Computed values

interstitial F segregated to the RuAl(110)/TiN(111) interface with Ti termination of the TiN, most stable interstitial configuration, interfacial area of 1.64 nm² per solute, 13:21 surface-cell matching, rotated 11.3°, strains of 1.7% and -1.2% applied to TiN / r²SCAN (remark: not checked against measurements; an idealized interface, with no sites tried inside the TiN) / segregation energy, E_seg, with the solute at an interstitial site in bulk RuAl as reference (negative for attraction) -3.05 eV
C interstitial at the Σ5 (310)[001] symmetric tilt grain boundary in CsCl-type RuAl, one impurity atom per 0.84 nm² / RPBE (remark: not checked against measurements) / most negative segregation energy from an interstitial site in bulk RuAl (negative if segregation is favoured) -0.80 eV